Calculated properties

C49 HfSi2 (Cmcm), (001) surface, 5.5 Å film / MACE-MPA-0 (machine-learned potential) / E_surf 1.87 J m⁻²
AlIn4Sb5 (Cm, no. 8) / DFT (PBE) / calculated HOMO-LUMO energy gap ΔEHL 0.000 eV
Re2Ta(110) surface (I4/mmm, no. 139), 4.5 Å thick film / DFT (PBEsol) / density of states N(E) averaged over approximately EF ± 0.2 eV 0.821 states/eV per atom
YPtGa (P-62m), (10-10) surface, 18.9 Å film / DFT (PBEsol) / electron work function 3.37 eV
SnNiO2Cl2 (Pmm2, no. 25), ultrathin sheet, 1L / DFT-LDA (remark: doubtful) / electron work function 4.67 eV
HfAl2CdO6 (P-3m1, no. 164), Ag(Cd) defect, substituted fraction x = 1/4 / PBEsol+U / total spin magnetic moment of the cell 1 μ_B / maximum local spin moment 0.423 μ_B
Bi4PO4Cl (C2/m, no. 12) / WC (remark: doubtful: it includes the strain energy of another functional's geometry) / formation enthalpy -0.94 eV per atom
lanthanum copper oxyselenide(100) surface (P4/nmm, no. 129), 4.0 Å thick film / SevenNet-l3i5+D3(BJ) (machine-learned potential) / E_surf 0.87 J m⁻²
AlGa4InN6 (P3m1, no. 156), Ga(i)^{0} defect, 36-atom cell, chemical potentials of the pure elements / DFT (PBE) / E_f 5.37 eV
AlIrCu (Pmmm, no. 47), Ni(Cu) defect, substituted fraction x = 1/8 / DFT (PBEsol) / ΔE_sub 0.34 eV
bismuth oxyselenide (I4/mmm, no. 139), v(O)^{0} defect, periodic cell with 25 atoms / HSE06@PBE / calculated largest Eg near the Fermi energy 1.048 eV / calculated HOMO-LUMO energy gap ΔEHL 1.048 eV
C14 YMg2 (P63/mmc, no. 194), v(Mg)^{0} defect (site 1 of 2), Y-rich environment, 36 atoms per supercell / r2SCAN+rVV10 (remark: doubtful: it includes the strain energy of another functional's geometry) / E_f 1.35 eV